Calculated properties

[rev-vdW-DF2] bcc columbium (remark: has imaginary modes): top of the phonon spectrum, neglecting LO/TO splitting = 211 cm-1, zero-point vibrational energy = 0.027 eV/atom, molar vibrational entropy at 298 K (per mole of formula units) = 36.3 J/(mol K)
[transition-state theory on optB88-vdW//r2SCAN+rVV10] clean TiN(100), reaction pyridine → C5H4N* + H* (by C-H scission, on the surface's metal atoms), cell footprint 1.16 nm², gas pressure set to 10 Pa (remark: r2SCAN+rVV10 missed its lab check on sticking probabilities; assumes that the H is carried off; its electronic state is in doubt): log10(net TOF / s⁻¹) at 150 °C, without competing reactions = 0.3, log10(net TOF / s⁻¹) at 250 °C, without competing reactions = 0.3, log10(net TOF / s⁻¹) at 350 °C, without competing reactions = 0.3, log10(net TOF / s⁻¹) at 450 °C, without competing reactions = 0.3
[HSE06 on r2SCAN geometries] amorphous indium-zinc oxide (2:1 In:Zn), O atom (bonded to 4 In and 1 Zn at 2.09 to 2.51 Å), defect-free, melt-quenched sample 1 (remark: such values missed their lab check; a learned potential made the glass): ¹⁷O quadrupolar coupling constant C_Q = 1.79 MHz
[vdW-DF2] EtNH2 adsorbed on bare CoSi2(111), ending in a Si-Co-Si trilayer, molecular adsorption, coverage 0.91 nm⁻²: shortest adsorbate–surface N–Si distance = 2.04 Å
[r²SCAN] amorphous In-Ga-Zn oxide (In:Ga:Zn = 5:1:3), In atom (bonded to 6 O at 2.07 to 2.30 Å), defect-free, quenched sample 2 (remark: such values missed their lab check, which had only other elements; a learned potential made the glass): nuclear quadrupole interaction constant C_Q(¹¹⁵In) = -207 MHz, ηQ = 0.63
[scalar-relativistic r2SCAN] Ag–Cs pair (neutral atoms, isolated), lowest unrestricted SCF solution located: net number of unpaired spins at a separation of 0.9 Å = 0.00, net number of unpaired spins at a separation of 1 Å = 0.00, net number of unpaired spins at a separation of 1.1 Å = 0.00, net number of unpaired spins at a separation of 1.2 Å = 0.00, net number of unpaired spins at a separation of 1.3 Å = 0.00, net number of unpaired spins at a separation of 1.4 Å = 0.00
[rev-vdW-DF2//r2SCAN+rVV10] amorphous SiO₂ with 4.1 OH per 100 Å² of surface, reaction O-H* + Mo(cht)(CO)3 → O-Mo(CO)3(cht·H)* (Mo(cht)(CO)3 = tricarbonyl(cycloheptatriene)molybdenum) at a full inhibitor layer of trimethoxy(propyl)silane (bound by Si(nPr)(OMe)3 + H* → SiC5H13O2* + CH4O; 2.8 per nm²), 1.45 nm² supercell (remark: not checked against measurements; from a constrained structure, not a true saddle; one patch of a glass that a learned potential made; the slab has a lower form): transition-state energy relative to the separated reactants = 2.41 eV, activation barrier from the adsorbed state = 2.96 eV, change in transition-state energy due to the inhibitor (inhibited − uninhibited, most favorable site on each) = 2.36 eV
[RPBE//r2SCAN+rVV10] ScF₃(100) slab at its fivefold-coordinated site, reaction Sc* + 3 F* + 3 CH4(g) → Sc vacancy + Sc(CH3)3(g) + 3 HF(g) at a top Sc atom (originally bonded to 5 F), 1.62 nm² surface cell (remark: r2SCAN+rVV10 missed its lab check on which materials etch; the vacancy's form may be peculiar to r2SCAN+rVV10): overall energy of reaction per atom etched = 12.55 eV
[r²SCAN] RuB2-type osmium diboride, r2SCAN-optimized geometry with lattice parameters a < c < b: average Fermi velocity = 6.82 ×10⁵ m/s
[RPBE on rescaled r2SCAN geometries] Rh (Fm-3m), interstitial S, under 1 bar each of H2S and H2, if no compound forms (remark: not checked against measurements): log₁₀ solubility of S (S/host atomic ratio) at 100 °C = -30.7, log₁₀ solubility of S (S/host atomic ratio) at 400 °C = -18.4, log₁₀ solubility of S (S/host atomic ratio) at 800 °C = -12.6
[PBEsol on HSE06 geometries] SiO₂ on 4H-SiC(0001) and (000-1) (model 4), C dangling bond (backed by three C, a C on a Si site of the top layer) (charge 0; spin moment 1 μB; 1.1 Å into the 4H-SiC from the interface at the Si face (0001) of 4H-SiC; nearest its centre are C at 0.0 Å, C at 1.6 Å and C at 1.6 Å) in a stack (remark: atoms' shifts narrowly missed their lab check; one small model of the interface): defect-induced C 1s BE shift in the initial-state approximation (one atom, 0.0 Å from the defect center) = 0.00 eV, defect-induced C 1s BE shift without final-state effects (mean of 3 atoms 1.6 Å from the defect center) = 0.16 eV, defect-induced Si 2p BE shift without final-state effects (mean of 3 atoms 2.8 Å from the defect center) = 0.10 eV, defect-induced C 1s BE shift in the initial-state approximation (one atom, 2.8 Å from the defect center) = 0.03 eV, defect-induced Si 2p BE shift without final-state effects (mean of 5 atoms 3.0 Å from the defect center) = 0.05 eV, defect-induced Si 2p BE shift in the initial-state approximation (one atom, 3.1 Å from the defect center) = 0.05 eV
[r²SCAN] amorphous 2:1:2 indium-gallium-zinc oxide, O atom (bonded to 1 In, 1 Ga and 1 Zn; 3.32 Å from the defect) at interstitial H (charge -1; as a hydroxyl; nearest metals Ga at 2.5 Å, Ga at 2.6 Å, Zn at 2.7 Å, Zn at 2.7 Å and Zn at 3.0 Å) (remark: not checked against measurements; a learned potential made the glass; it may ionize in a larger cell; metals trap two of the electrons, and in HSE06 such forms are almost never as stable as charge +1; includes a lasting rearrangement of the glass; without the cell's charged background, about 0.2 eV higher per unit of positive charge; with the core hole its sign may differ): initial-state O 1s core-level binding energy shift relative to the O average in the defect-free film = 0.43 eV, O 1s BE shift (initial state only, same atom, defective minus pristine) = 0.04 eV
[r²SCAN] titanium disilicide (Fddd), substitutional magnesium on the silicon site (remark: not checked against measurements): heat of solution of magnesium (references: bulk Mg and bulk Si) = 1.60 eV
[rev-vdW-DF2] solid In2(NMe2)4(Me)2, molecular crystal, space group P21/c, 4 formula units per primitive cell, hypothetical packing copied from the Ga analogue, an ordered model of a disordered crystal (remark: the real compound may be bridged, and far less volatile): crystal density = 1.708 g/cm³, lattice parameter along the unique axis = 15.636 Å
[RPBE//rev-vdW-DF2] reaction Ni(dmap)* → Ni(CH3N(CH3)CH2C(CH3)O)* + H* on Ni/Si-terminated NiSi(111), dmap: 1-dimethylamino-2-propoxide (remark: the barrier may be too low, as DFT didn't follow the whole path): activation energy from the adsorbed reactant = 1.97 eV
[transition-state theory on HSE06-D3(BJ)//r2SCAN+rVV10] Cu2O(100) with 5.6 bridging OH per nm² (a model of copper's native oxide), reaction O-H* + MoCl5 → O-MoCl4* + HCl at a full inhibitor layer of acetylacetone (enol) (bound by Hacac + OH* → C5H7O2* + H2O; 2.8 per nm²), less one molecule per cell,, 1.43 nm² cell, gas at 10 Pa (remark: not checked against measurements; an unconfirmed saddle; its electronic state is in doubt; with estimated vibrations): log10(net TOF / s⁻¹) at 250 °C, without competing reactions = 1.9, log10(net TOF / s⁻¹) at 400 °C, without competing reactions = 3.9, log10(net TOF / s⁻¹) at 550 °C, without competing reactions = 4.0